First-principles data

Calculations on the protolytic elimination of HBr from BH₂Br + H₂ to form BH₃ in the gas phase with CCSD(T)//ωB97X-D3(BJ) yield a heat of reaction ΔH at 298 K of 77.7 kJ/mol.
With r2SCAN with HSE06 band edges, we obtain for Pt on Zn's site in zinc-blende ZnS (F-43m) (with the pure elements as reservoirs) (remark: not checked against measurements) a ΔHf (EF = E_VBM + Eg/2) of 3.19 eV and a most stable charge state with the Fermi level at midgap of 0.00 e.
With r2SCAN on HSE06 geometries, we obtain for Ta on Hf's site next to Zr on Hf's site in monoclinic HfO2 (P21/c) (charge -1, spin 1, about C1 symmetry, nucleus: Hf with 7 O at 2.04 to 2.26 Å, 3.4 Å from the atom with the most spin) (remark: hardly checked against measurements for such a metal; the isotropic part lacks core polarization) a ¹⁷⁷Hf Fermi contact hyperfine interaction of 5.29 MHz and an axial part (A∥ − A_iso)/2 of the ¹⁷⁷Hf hyperfine tensor of -0.12 MHz.
Calculations on the reaction Ru(dmpd)2* → Ru(dmpd)* + dmpd* on Ru(10-15) precovered with 1.2 dmpd per nm² (1.69 nm² cell, dmpd: 2,4-dimethylpentadienyl) with harmonic transition-state theory on rev-vdW-DF2 (remark: this method missed its lab check on clean surfaces' barriers; a lower path may have been missed; the saddle is mainly another motion than the bond's breaking; may be too fast, as any rise to the separated fragments isn't counted; DFT didn't follow the whole path) yield a log10 of the reactive uptake coefficient at 300 °C, excluding site blocking by the layer of 0.0.
Calculations on the elementary step Si₃H₈* → SiH₃SiH₂SiH₂* + H* on RuSi(110) (CsCl structure, Ru/Si termination) precovered with 12.3 O nm⁻² (0.97 nm² surface supercell) with rev-vdW-DF2 (remark: this method missed its lab check on clean surfaces' barriers; the layer has a lower arrangement that the search missed; the surface itself rearranges; counts from the reactant's rearranged layer; the search may have missed a lower arrangement of the layer; may include a further rebuilding of the surface; the clean surface was searched harder than the layer; it binds differently on the clean surface) yield a transition-state destabilization relative to the clean surface, both energies referenced to the gas (positive = less stable) of 3.22 eV.
With RPBE-D3//r2SCAN+rVV10, we obtain for GaMe3 adsorbed on α-cristobalite SiO2(101) with 4.9 Cl per nm² (molecular adsorption, coverage 0.61 nm⁻²) (remark: not checked against measurements; at best metastable, as a reacted form is lower in r2SCAN+rVV10) an adsorbate binding energy Eb (more negative = stronger binding) of -0.30 eV.
Calculations on substitutional phosphorus on an tungsten site in a-W₃₆Si₁₄N₅₀ (averaged over sites) with DFT-r2SCAN (remark: not checked against measurements; a learned potential made the glass; some hops don't start from their lowest state; the glass settled further at some sites; sites were chosen for an easy hop of the host's atom) yield an activation barrier for a jump into an adjacent vacant W site of 1.10 eV.
With RPBE, we obtain for O diffusion along the Σ11 (332)[1-10] symmetric tilt grain boundary in bcc Mo (remark: the same calculation in r2SCAN missed its lab check) a ΔE_sub of O relative to the most stable O state there of 1.37 eV and an excess energy of O on an interstitial site over the most favorable O configuration there of 0.00 eV.